Calculations on ScNb3C2P2 [P3m1] with r2SCAN+D3(BJ) yield a N(E) within ~0.2 eV of EF of 0.222 states/eV per atom.
With vdW-DF-cx, we obtain for Pt2B [Pnnm] (pressurized to 4 GPa) a N(E) within ~0.2 eV of EF of 0.241 states/eV per atom.
In the lab, MnS (wurtzite, P63mc) at ambient pressure shows an ordered moment of 5 μB (for Mn). With PBEsol+SOC, we obtain for gamma-MnS [P6_3mc] (pressurized to 4.5 GPa) (remark: not the ground state) a N(E) within ~0.2 eV of EF of 0.805 states/eV per atom, a largest local magnetic moment (spin contribution) of 4.026 μ_B and a largest orbital moment magnitude on any atom of 0.014 μ_B.
With DFT-r2SCAN, we obtain for V6MoFe [Pm-3] a N(E) within ~0.2 eV of EF of 0.999 states/eV per atom and a total energy with respect to the P4/mmm structure of 69.71 meV atom⁻¹.
Calculations on CaPd3Si2 [P6/mmm] with DFT-HSE06 yield a N(E) within ~0.2 eV of EF of 0.342 states/eV per atom.
Calculations on FeRh2Ge [Fm-3m] with DFT-r2SCAN yield a N(E) within ~0.2 eV of EF of 1.100 states/eV per atom, an average Fermi velocity of 2.152 10⁵ m/s, a spin polarisation of the electronic states near the Fermi level of -56.44 % and a largest local magnetic moment (spin contribution) of 3.239 μ_B.
With DFT-PBEsol, we obtain for Pd2Ni3B2 [C2/m] a N(E) within ~0.2 eV of EF of 0.454 states/eV per atom.
Calculations on ordered LaPtSi0.5Ge1.5 [Amm2] (-1.5% [001] uniaxial strain) with OFR2 yield a N(E) within ~0.2 eV of EF of 0.360 states/eV per atom.
Calculations on TiHf2TaSi4 [Pmmm] (+1.5% [100] uniaxial strain) with DFT-r2SCAN yield a N(E) within ~0.2 eV of EF of 0.486 states/eV per atom, an E_strain of 1.773 meV atom⁻¹ and a uniaxial tensile stress (negative in compression) of 2.520 GPa.
With DFT-PBEsol, we obtain for Cu4Ag3Sn3 [P3m1] (-3% biaxial strain parallel to (0001)) a N(E) within ~0.2 eV of EF of 0.364 states/eV per atom, an E_strain of 10.93 meV atom⁻¹ and an average in-plane stress (tensile positive) of -3.140 GPa.
With DFT-PBEsol, we obtain for Mg3Lu4Ga [P4/mmm] (at the lattice parameters of Mg3Y4Ga) a N(E) within ~0.2 eV of EF of 0.866 states/eV per atom.
With optB88-vdW, we obtain for Ti2ScN [R-3m] (at the lattice parameters of Ti2GaN) a N(E) within ~0.2 eV of EF of 0.952 states/eV per atom and an average Fermi velocity of 2.402 10⁵ m/s.